DFT-PBEsol run on SrIn8 in I4/mmm, tetragonal, (100) surface plane, thickness t = 9.8 Å (remark: doubtful: the cells may differ in a second way, such as a distortion that only some of them made, so their differences needn't come from the stated change) finished: electronic DOS in a window of about ±0.2 eV centered on the Fermi energy = 0.502 states/eV per atom
DFT-r2SCAN run on Mo2GaC, (10-10) film, about 8 Å thick, with Al for the outermost Ga finished: electronic DOS in a window of about ±0.2 eV centered on the Fermi energy = 0.733 states/eV per atom
r²SCAN+rVV10 run on Pt5NiGeSi2 in Amm2, (010) surface, 5.8 Å film finished: electronic DOS in a window of about ±0.2 eV centered on the Fermi energy = 0.506 states/eV per atom
DFT-HSE06 run on Pd6SnTe2 in I4mm, (100) surface, 8.0 Å film finished: electronic DOS in a window of about ±0.2 eV centered on the Fermi energy = 0.422 states/eV per atom
DFT-PBEsol run on Ru2PtNiAl4 in P4mm, (110) surface, 10.6 Å film finished: electronic DOS in a window of about ±0.2 eV centered on the Fermi energy = 0.542 states/eV per atom
DFT (LDA) run on ScMoO2 in R-3m, rhombohedral finished: electronic DOS in a window of about ±0.2 eV centered on the Fermi energy = 0.460 states/eV per atom, average Fermi velocity = 4.902 10⁵ m/s
DFT-HSE06 run on Ag2Sn in I4/mmm, tetragonal, (100) surface plane, thickness t = 3.6 Å (remark: doubtful) finished: electronic DOS in a window of about ±0.2 eV centered on the Fermi energy = 0.527 states/eV per atom
DFT-r2SCAN run on Fe3Al in P63/mmc, hexagonal, (10-10) surface plane, thickness t = 8.8 Å finished: electronic DOS in a window of about ±0.2 eV centered on the Fermi energy = 0.577 states/eV per atom, spin polarisation of the electronic states near the Fermi level = -39.45 %, largest on-site spin moment = 2.893 μ_B